Simulation summary

[HSE06 on r2SCAN geometries] non-crystalline In–Ga–Zn oxide with [In]:[Ga]:[Zn] = 1:3:6, O atom (bonded to 1 Ga and 3 Zn; 3.29 Å from the defect) at an O vacancy (charge +2; the missing O was bonded to 4 Zn; nearest metals Zn at 2.1 Å, Zn at 2.6 Å, Zn at 2.8 Å, Zn at 2.9 Å and Ga at 3.5 Å) (remark: such values missed their lab check; a learned potential made the glass): ¹⁷O quadrupolar coupling constant C_Q = 1.63 MHz
[HSE06 on r2SCAN geometries] amorphous In-Zn mixed oxide with a molar In-to-Zn ratio of 1:2, O atom (bonded to 2 In and 2 Zn; 2.49 Å from the defect) at an O vacancy with two H 4.1 and 4.2 Å away (charge 0; as two H on metals; the missing O was bonded to 4 In; the metals nearest to the vacant site are In at 2.3 Å, In at 2.6 Å, In at 2.6 Å, In at 2.8 Å and Zn at 3.0 Å) (remark: such values missed their lab check; a learned potential made the glass): ¹⁷O quadrupolar coupling constant C_Q = 2.95 MHz
[DFT (r2SCAN)] amorphous In-Ga-Zn oxide (In:Ga:Zn = 1:4:1), O atom (bonded to 3 Ga and 1 Zn; 3.09 Å from the defect) at an O vacancy holding one H (charge +1; as H on metal; the missing O was bonded to 2 Ga; nearest metals Ga at 1.8 Å, Ga at 2.4 Å, Zn at 2.7 Å, Ga at 2.9 Å and Zn at 3.0 Å) (remark: such values missed their lab check; a learned potential made the glass; the sign means little, as η is near 1): ¹⁷O quadrupolar coupling constant C_Q = 1.15 MHz, EFG asymmetry parameter η = 0.91
[HSE06 on r2SCAN geometries] amorphous In-Zn oxide (In:Zn = 1:1), O atom (bonded to 1 In and 3 Zn; 2.70 Å from the defect) at an O vacancy holding one H (charge +1; as H on metal; the missing O was bonded to 1 In and 3 Zn; nearest metals Zn at 2.0 Å, In at 2.2 Å, Zn at 2.3 Å, In at 3.0 Å and Zn at 3.1 Å) (remark: such values missed their lab check; a learned potential made the glass; includes a lasting rearrangement of the glass; the sign means little, as η is near 1): ¹⁷O quadrupolar coupling constant C_Q = -2.62 MHz